Within DFT (PBEsol), the Re_6 cluster on a 1T-PtSe2 monolayer (unreacted with the surface) (remark: the same calculation in r2SCAN+rVV10 missed its lab check; rests on an intact structure that is metastable against reacting with the surface) is found to have an energy change on going from the flat-lying to the heaped or upright form of -3.94 eV.